Simulation summary

| crystal | symmetry | case | method | remark | result |
|---|---|---|---|---|---|
| wurtzite GaN doped with 25% Sc on the cation sites | - | (0001) layer biaxially strained by -3%, one quasi-random Ga36Sc12N48 structure, one polar domain | r2SCAN+rVV10 | this method missed its lab check | piezoelectric constant d33,f of a clamped film (along its normal) 2.12 pm/V |
| hydroxylated wurtzite ZnO(0001), with 5.6 bridging OH per nm² | - | reaction O-H* + SnI4 → O-SnI3* + HI (first ligand exchange), 1.08 nm² cell | HSE06-D3(BJ)//r2SCAN+rVV10 | not checked against measurements; the polar slab has an unscreened field | adsorption energy before reaction (negative if bound) -3.41 eV; reaction energy (from the separated reactants to the separated products) -1.31 eV; reaction energy (from the separated reactants to the adsorbed products, before desorption) -1.52 eV; desorption energy of the gaseous product 0.20 eV |
| gas-phase reaction Mo(C6H6)(CO)3 → Mo(C6H6)(CO)2 + CO | - | - | r2SCAN-D4//PBE0-D3(BJ) | this method missed its lab check | bond dissociation enthalpy at 298 K 241.8 kJ/mol |
| gas-phase reaction GeMe(NMe2)3 → GeMe(NMe2)2 + NMe2 | - | - | a collision-limit estimate on ωB97M(2)//PBE0-D3(BJ) | not checked against measurements | log10 of an upper bound on the high-pressure rate constant in s⁻¹ (200 °C) -14.6; log10 of an upper bound on the high-pressure rate constant in s⁻¹ (300 °C) -8.4; log10 of an upper bound on the high-pressure rate constant in s⁻¹ (400 °C) -4.1 |
| baddeleyite-type HfO2 | - | ruthenium interstitial defect (Ru_i), charge +3, spin 1/2, about Ci symmetry, nucleus: O with 4 Hf at 2.15 to 2.71 Å and 1 Ru at 2.18 Å, 2.18 Å from the atom with the most spin, mean of 2 alike | PBEsol on HSE06 geometries | - | isotropic ¹⁷O hyperfine coupling a -0.45 MHz; axial ¹⁷O hyperfine coupling b (A∥ = a + 2b) -2.07 MHz; quadrupole coupling eQVzz/h of ¹⁷O -5.47 MHz; net spin on the atom (in its Voronoi cell) 0.006 electrons |
| interstitial hydrogen near the interface between HfO2 and Si(001) | - | 7.9 Å into the Si from interface 2, the lower (001) face of Si against HfO2, bonded to 2 Si at charge +1, bonded to 1 Si at charge -1, Fermi level at the VBM of Si, against H2 molecules | r2SCAN | one site in one model; its depth differs with its charge; not checked against measurements | formation energy (charge +1) 1.05 eV |
| the reaction HN(CH3)2* → N(CH3)2* + H* on Si-terminated Mo3Si(110) | - | - | r2SCAN+rVV10//rev-vdW-DF2 | the same calculation in rev-vdW-DF2 missed its lab check | activation barrier from the adsorbed reactant 1.23 eV; energy of the transition state relative to the gas-phase reactant -0.07 eV |
| bare (0001) face of ruthenium | - | reaction C6H17N2Si* + H2 → SiMe2(NMe2)2 + H* at a full inhibitor layer of bis(dimethylamino)dimethylsilane (bound by SiMe2(NMe2)2 → SiC6H17N2* + ½ H2; 1.9 per nm²), 1.57 nm² supercell, gas pressure 10 Pa | transition-state theory on rev-vdW-DF2//r2SCAN+rVV10 | r2SCAN+rVV10 missed its lab check on layers' densities and losses; the reference surface relaxed to a lower form | Arrhenius activation energy of the reaction from the adsorbed state (250 °C) 0.34 eV; log10 of the rate constant of the reaction from the adsorbed state in s⁻¹ (250 °C) 8.7; log10 of the reverse rate constant in s⁻¹ (250 °C) 5.7; Arrhenius activation energy of desorption of the gaseous product (250 °C) 0.86 eV; log10 of the rate constant of desorption of the gaseous product in s⁻¹ (250 °C) 13.0; log10 of the reaction probability per collision (250 °C) -5.3 |
| gas-phase ion-pair formation e⁻ + W(NtBu)(NMe2)2 → W(NtBu)(NMe2)⁺ + NMe2⁻ + e⁻ | - | - | B2GP-PLYP-D3(BJ)//ωB97X-D3(BJ) | not checked against measurements; a ground state's spin is unsure | thermochemical threshold energy at 0 K 9.76 eV |
| W cluster with 4 atoms on Al(111) | - | lowest-lying isomer found, unreacted with the support | PBEsol | the same calculation in r2SCAN+rVV10 missed its lab check; rests on an intact structure that is metastable against reacting with the surface | binding energy per atom against isolated adatoms (positive if bound) 1.94 eV; energy to detach one atom as an isolated adatom 2.39 eV; energy per atom relative to the bulk metal 2.54 eV; binding energy per atom against free atoms (positive if bound) 6.60 eV |
| gaseous 1-isopropylcyclopentadiene (iPrCpH) | - | C atom (bonded to H and 2 C; C-C 1.35 to 1.46 Å; the higher in binding energy of 2 such), isolated molecule | PBEsol ΔSCF on r2SCAN+rVV10 geometries | - | core-level C 1s binding energy (from the vacuum level, calibrated to one measured line) 290.13 eV; core-level C 1s binding-energy shift (relative to C bonded to 4 H in gaseous CH4) -0.71 eV |
| otherwise H-covered Si(001)-2×1 | - | reaction PH3(g) → PH2* + H* (dissociative adsorption) at the two atoms of one dimer (bare Ge and bare Ge), 2.36 nm² cell | ωB97M-V//r2SCAN+rVV10 with a CCSD(T) cluster correction | r2SCAN+rVV10 missed its lab check on barriers | activation barrier (from the adsorbed state) 0.91 eV; transition-state energy (relative to the separated reactants) -0.04 eV; reverse barrier 1.86 eV |
| polar o-phase (Pca21) HfO2 (001) film with 6 layers of metal ions and vacuum on both sides | - | zirconium substituted for hafnium in the surface cation layer on the negative polar side, 1 per 52 Å² (1×2) cell, each cell with 2 OH⁻ added on the positive side and 2 H⁺ on the negative, polar axis along c | r2SCAN on r2SCAN+rVV10 geometries | not checked against measurements | solution energy (taking up monoclinic ZrO2 and giving off monoclinic HfO2) -0.148 eV per Zr |
| gas-phase dissociative ionization e⁻ + GaMe(O2CH) → GaMe + O2CH⁺ (rearranged) + 2 e⁻ | - | - | ωB97M-V//ωB97X-D3(BJ) | not checked against measurements | thermochemical threshold energy at 0 K 10.59 eV |
| amorphous InGaZnO4 of low density (5.53 g/cm³) | - | Zn atom (bonded to 5 O; 3.92 Å from the defect) at an O vacancy (charge 0; the missing O was bonded to 1 In, 2 Ga and 1 Zn; nearest metals Zn at 1.5 Å, Ga at 1.7 Å, Ga at 2.3 Å, In at 2.4 Å and Ga at 3.7 Å) | r2SCAN | such values missed their lab check; a learned potential made the glass | quadrupole coupling C_Q of ⁶⁷Zn 30.5 MHz; field-gradient asymmetry η 0.76 |
| the gas-phase silylation RhH(CO)4 + SiH4 → Rh(SiH3)(CO)4 + H2 | - | - | CCSD(T)//ωB97X-D3(BJ) | not checked against measurements; its basis overbinds saddles with such heavy atoms, so the barrier is probably too low | activation enthalpy at 298 K (from separated reactants, singlet path) 219.2 kJ/mol |
| MoH adsorbed on Mo(111) | - | - | optB88-vdW//rev-vdW-DF2 | the same calculation in rev-vdW-DF2 missed its lab check | formation energy (against Mo(s) and H2(g)) -0.41 eV |
| α-cristobalite SiO2(101) with 4.9 single silanols per nm² | - | reaction O-H* + MoCl5 → O-MoCl4* + HCl (first ligand exchange), 1.63 nm² cell | HSE06-D3(BJ)//r2SCAN+rVV10 with a ωB97M-V cluster correction | r2SCAN+rVV10 missed its lab check on barriers | activation barrier (from the adsorbed state) 0.52 eV; transition-state energy (relative to the separated reactants) -0.54 eV; reverse barrier (from an intermediate) 0.60 eV; overall barrier (largest rise from any state to a later one, desorption included) 0.52 eV |
| O-covered TiN(111) (1 ML O in the sites the next N layer would occupy), 1/3 of the O carrying H | - | reaction O-H* + MoOCl4 → O-MoCl4(OH)*, 0.93 nm² of surface per supercell | r2SCAN+rVV10 | this method missed its lab check on barriers; includes a rearrangement of the surface | activation barrier (from the adsorbed state) 0.32 eV |
| amorphous oxide with a metal composition of In:Ga:Zn = 1:3:6 | - | O atom (bonded to 2 Ga and 1 Zn; 3.90 Å from the defect) at interstitial H (charge +1; as a hydroxyl; nearest metals Zn at 2.2 Å, Zn at 2.4 Å, Zn at 2.4 Å, Ga at 2.6 Å and Zn at 2.8 Å) | HSE06 on r2SCAN geometries | such values missed their lab check; a learned potential made the glass; includes a lasting rearrangement of the glass | quadrupole coupling C_Q of ¹⁷O 5.23 MHz |
| Ir | Fm-3m | phosphorus interstitial defect (P_i), most stable position, P coordination: 6 Ir, P source: P2(g) | PBEsol on rescaled r2SCAN geometries | not checked against measurements; the small cell strains the interstitial, raising its energy | solution energy (without zero-point energy) 2.36 eV; solution energy (with zero-point energy from r2SCAN) 2.43 eV |
| the gas-phase ion-pair formation e⁻ + SnF3 → SnF2⁺ + F⁻ + e⁻ | - | - | B2GP-PLYP-D3(BJ)//ωB97X-D3(BJ) | not checked against measurements | thermochemical threshold energy at 0 K 10.25 eV |
| Si(111) covered by 1 ML H (one per top Si atom) | - | etch step (*Si)GeH3 + HF(g) → *SiH + GeH3F(g) (HF breaking the last Ge-Si back bond), periodic surface cell, 1.15 nm² in area | transition-state theory on HSE06-D3(BJ)//r2SCAN+rVV10 | r2SCAN+rVV10 missed its lab check on barriers | log10 of the rate of crossing the barrier in s⁻¹ (from the gas at 1 Torr, per free site, 25 °C) -27.5; log10 of the rate of crossing the barrier in s⁻¹ (from the gas at 1 Torr, per free site, 250 °C) -14.5; log10 of the rate of crossing the barrier in s⁻¹ (from the gas at 1 Torr, per free site, 600 °C) -7.4; log10 of the rate constant of crossing the barrier in s⁻¹ (from the adsorbed state, 25 °C) -20.7 |
| thermal ALD of CoSi on Co/Si-terminated CoSi(100) from Co(iPr-dad)2, then Si3H8 | - | doses: 10 Pa for 2 s then 100 Pa for 10 s, with 5 s purges, iPr-dad: 1,4-diisopropyl-1,4-diazabutadiene | a mean-field microkinetic model on r2SCAN+rVV10//rev-vdW-DF2 (worse than guessing on published processes) | this model missed its lab check; growth from the precursor alone may be false; the model has no sink for the precursor's carbon, so any that stays limits growth; the slab's lower magnetic state isn't used; no growth of CoSi, with solid Si3N4 favoured; that may be false, as this functional puts deposition too far uphill | net Co growth per cycle (100 °C) 0.00 atoms/nm²; net Si growth per cycle (100 °C) 0.00 atoms/nm²; net Co growth per cycle (200 °C) 0.00 atoms/nm²; net Si growth per cycle (200 °C) 0.00 atoms/nm² |